DFT results

crystal & space group & system & functional & remark & result & lab value \\
\hline
InAlPAs & R3m & neutral Al vacancy, under -1.5% of biaxial strain in the (0001) plane (on the ordered crystal's own axes), 28-atom cell, from the pure elements & PBEsol & - & formation energy 2.46 eV & - \\
Ba2PCl & R-3m & (11-20) surface, 6.9 Å film & r2SCAN & - & mean distance to the nearest neighbour 3.105 Å; distance between the film's outermost nuclei 4.476 Å; shortest distance between two atoms 3.020 Å & - \\
GeSb2S2Te2 & R3m & sheet, 2 layers & optB88-vdW & - & cleavage energy 0.86 J/m2 & - \\
LiAlO2 (001) & No. 92 & 4.7 Å thick & HSE06@PBE & - & theoretical smallest direct gap 5.123 eV & - \\
Ca4Sb2Se (11-20) & No. 187 & 7.4 Å thick & PBEsol & - & electron affinity 3.00 eV & - \\
NaAgP4Bi2Se12 & No. 1 & - & PBEsol & doubtful & hole mass (harmonic mean over directions) 2.923 m_e & - \\
ordered GaP0.5As0.5 (11-20) & No. 156 & 5.9 Å thick & PBE & - & surface energy 0.59 J/m2 & - \\
Nb3Au & Pm-3n & - & LDA & - & formation energy -0.13 eV/atom & - \\
ordered Sn0.375Si0.625 & No. 160 & Sb dopant on a Sn site (site 1 of 3), biaxial ε∥ = +1.6% on (0001), 16.7% Sb & LDA & - & density of states within about 0.4 eV of the Fermi level 0.210 states/eV per atom & - \\
YCI & No. 12 & - & PBE & - & theoretical band gap 0.00 eV & band gap 0 eV (a metal, no gap) \\
ZrTaNb2N4 & No. 187 & neutral Zr vacancy defect, 32-atom cell, chemical potentials of the pure elements & r2SCAN & - & formation energy 1.87 eV & - \\
RbMo3Te3 & P63/m & - & PBEsol & - & lattice constant a 9.826 Å; lattice constant c 4.570 Å & a = 9.812 Å \\
Ta2O5 & Cmmm & (010) surface, 6.5 Å film & PBE & - & ionization energy 5.58 eV & - \\
SnGe2SeTe2 & Cm & - & PW91 & - & theoretical band gap 0.32 eV & - \\
TiTa2NbO8 & C2/m & - & PBE & - & mean distance from Ta to its 6 nearest neighbours 2.040 Å & - \\
In6SbAs2P3 & No. 157 & Pb dopant on an In site (next to 1 As and 3 P), dopant: Pb, 16.7% & PBE & doubtful & net spin moment of the cell 0.100 μB; largest spin moment on one atom 0.013 μB & - \\
CaH2 (110) & No. 225 & 22.8 Å thick & WC & doubtful: the gap is so narrow that the bands may be crossed or inverted & theoretical band gap 0.11 eV & - \\
MoSeTe & No. 186 & atomically thin sheet, 1 layer thick & PBE+D3(BJ) & - & cleavage energy 0.62 J/m2 & - \\
SnGeS2Se2 & No. 6 & Bi dopant on a Ge site, 1 out of 4 & PBE+D3(BJ) & - & lattice constant a 5.855 Å; lattice constant b 3.694 Å; lattice constant c 6.388 Å; mean distance from the doped site to its 6 nearest neighbours 2.793 Å; change in volume per atom 2.647 % & - \\
CoCuSn & No. 194 & - & PBEsol & - & lattice constant a 4.239 Å; lattice constant c 5.343 Å; density 9.633 g/cm³; mean distance to the nearest neighbour 2.522 Å; shortest distance between two atoms 2.447 Å & - \\
SnGe2N4 & No. 11 & - & PBEsol & doubtful & static dielectric constant 13.1 & - \\
Cd2Zn2S3Te & No. 156 & - & Stillinger-Weber (force field) & - & lowest optical phonon at the zone centre (negative if imaginary) 48.97 cm⁻¹ & - \\
YSc2InN4 & I-4m2 & Ti substituting for Sc (site 2 of 2), 12.5% Ti & PBEsol & - & lattice constant a 4.610 Å; lattice constant c 9.183 Å; mean distance from the doped site to its 6 nearest neighbours 2.201 Å; change in volume per atom -1.195 % & - \\
YRh2Ge2 & I4/mmm & - & r²SCAN+rVV10 & - & density of states within about 0.2 eV of the Fermi level 0.446 states/eV per atom & - \\
AuCu I (110) & - & 4.0 Å thick & PBEsol & - & mean distance to the nearest neighbour 2.614 Å; distance between the film's outermost nuclei 2.113 Å; shortest distance between two atoms 2.614 Å & - \\
ScPdSb & Imm2 & neutral Sb-on-Sc antisite, under +0.75% of biaxial strain in the (110) plane (on the ordered crystal's own axes), 24-atom cell & PBEsol & - & mean outward shift of the defect site's first shell of neighbours 0.032 Å; largest shift of a host atom 0.064 Å & - \\
PbSi4Ge5 & I-4m2 & - & AM05 & doubtful & density of states within about 0.2 eV of the Fermi level 0.052 states/eV per atom & - \\
GeO2 & - & slab cut parallel to the (0001) plane, with a thickness of about 10 Å & r²SCAN+D3(BJ) & - & ionization energy 8.70 eV & - \\
TiTaRu2 & No. 225 & neutral Ta vacancy defect, 32-atom cell, chemical potentials of the pure elements & PBE & - & formation energy 1.12 eV & - \\
In2AlAs3 & I-4m2 & neutral In vacancy, 30-atom cell & r2SCAN & - & mean outward shift of the defect site's first shell of neighbours -0.302 Å; largest shift of a host atom 0.392 Å & - \\
TiWGa6 & C2/m & (010) surface, 7.6 Å film & PBE & - & theoretical band gap 0.00 eV & - \\
BiSbS2I2 & No. 26 & atomically thin sheet, 1 layer thick & PBE+D3(BJ) & - & formation energy -0.49 eV/atom & - \\